Task: estimate the RPBE//rev-vdW-DF2 result for the reaction MoH2Cp2* → MoH2(cyclo[CCHCHCHCH])(Cp)* + H* on Mo(110) precovered with 10.3 CO per nm² (supercell area of 1.75 nm²) (remark: an adsorbate's ring lies on the surface, and has nearly left its metal; an adsorbed state may be short-lived; the barrier may be far too high, as the path may not begin at the reactant's lowest pose; the reactant is unbound in this method, so this means little).
Answer: activation barrier relative to the adsorbed reactant 0.79 eV

Q: What does r²SCAN+rVV10//rev-vdW-DF2 give for the reaction Ir(Me-amd)(CO)2* → Ir(Me-amd)(CO)* + CO* on Ir(111) precovered with 15.5 Zn per nm² (1.61 nm² cell, Me-amd: N,N'-dimethylacetamidinate) (remark: the same calculation in rev-vdW-DF2 missed its lab check on clean surfaces' barriers)?
A: The activation barrier relative to the adsorbed reactant is 1.14 eV, the saddle-point energy with respect to the gaseous reactant is -0.63 eV and the ΔΔE_TS (covered − clean, each vs. gas phase) is 3.37 eV.

Task: estimate the RPBE//rev-vdW-DF2 result for the step HCOOH* → HCOO* + H* on TMM-precovered Ru(10-15) (2.2 TMM/nm²) (1.35 nm² cell, tmm: trimethylenemethane) (remark: the layer rearranges into a lower form than its reference; an adsorbed state may be short-lived; the layer has a lower arrangement that the search missed; the barrier may be too high, as the path starts above the reactants' lowest state; counts from the reactant's rearranged layer; the top may be too high, as its layer is in a higher form than the reactant's; the search may have missed a lower arrangement of the layer).
Answer: activation barrier relative to the adsorbed reactant 0.43 eV

Q: What does rev-vdW-DF2 give for the reaction Rh(MeCp)(chd)* → Rh(cyclo[CH2CHCHCHCHCH])(MeCp)* + H* on Rh(111) precovered with 10.2 H per nm² (1.57 nm² cell, chd: 1,3-cyclohexadiene) (remark: this method missed its lab check on clean surfaces' barriers)?
A: The activation barrier relative to the adsorbed reactant is 0.75 eV and the ΔΔE_TS (covered − clean, each vs. gas phase) is 0.16 eV.

Task: estimate the rev-vdW-DF2 result for the reaction HMe-amd* → Me-amd* + H* on Al-terminated Ni2Al3(10-11) (HMe-amd: N,N'-dimethylacetamidine, Me-amd: N,N'-dimethylacetamidinate) (remark: this method missed its lab check).
Answer: activation barrier relative to the adsorbed reactant 1.05 eV and saddle-point energy with respect to the gaseous reactant -1.56 eV

Q: What does rev-vdW-DF2 give for CHCHC* decomposition to CHC* and CH* over the Si-terminated (210) facet of HfSi (lattice parameters ordered b < c < a) (remark: this method missed its lab check)?
A: The activation barrier relative to the adsorbed reactant is 1.68 eV.

Q: What does r²SCAN+rVV10//rev-vdW-DF2 give for the splitting of surface-bound SiF2I2 into surface-bound SiFI2 and one fluorine adatom on the molybdenum/silicon-terminated (110) face of tetragonal MoSi2 (remark: the same calculation in rev-vdW-DF2 missed its lab check; the barrier may be too low, as DFT didn't follow the whole path)?
A: The activation barrier relative to the adsorbed reactant is 0.86 eV and the saddle-point energy with respect to the gaseous reactant is -1.24 eV.

Q: What does optB88-vdW//rev-vdW-DF2 give for the reaction NH2* → NH* + H* on Ru/Si-terminated CsCl-type RuSi(110) precovered with 14.4 Si per nm² (0.97 nm² cell) (remark: the same calculation in rev-vdW-DF2 missed its lab check on clean surfaces' barriers; the surface itself rearranges)?
A: The activation barrier relative to the adsorbed reactant is 0.65 eV and the reverse activation barrier from the separately adsorbed products is 1.03 eV.

Q: What does optB88-vdW//rev-vdW-DF2 give for the surface dissociation step Hf(NH2)I3* + * → Hf(NH)I3* + H* on Hf/N-terminated HfN(100) (remark: the same calculation in rev-vdW-DF2 missed its lab check)?
A: The activation barrier relative to the adsorbed reactant is 1.34 eV.

Q: What does RPBE//rev-vdW-DF2 give for SiH3N(CH3)2* scission to SiH2N(CH3)2* + H* on Si-terminated PtSi (011) (axis convention b < a < c) precovered by 15.8 Si nm⁻² (supercell area of 1.58 nm²) (remark: the surface itself rearranges; the search may have missed a lower arrangement of the layer)?
A: The activation barrier relative to the adsorbed reactant is 0.86 eV and the saddle-point energy with respect to the gaseous reactant is 0.95 eV.

Task: estimate the RPBE//rev-vdW-DF2 result for the reaction SiH2C(CH3)(NCH3)2* → Me-amd* + SiH2* on Ni/Si-terminated NiSi(010) (axes b < a < c) (Me-amd: N,N'-dimethylacetamidinate).
Answer: activation barrier relative to the adsorbed reactant 0.23 eV

Q: What does rev-vdW-DF2 give for the reaction Co(iPr-amd)2* → Co(CH3CH(CH3)NC(CH2)NCH(CH3)CH3)(iPr-amd)* + H* on Si-terminated CoSi2(111) precovered with 16.1 Si per nm² (1.49 nm² cell, iPr-amd: N,N'-diisopropylacetamidinate) (remark: this method missed its lab check on clean surfaces' barriers)?
A: The activation barrier relative to the adsorbed reactant is 1.19 eV and the saddle-point energy with respect to the gaseous reactant is -0.41 eV.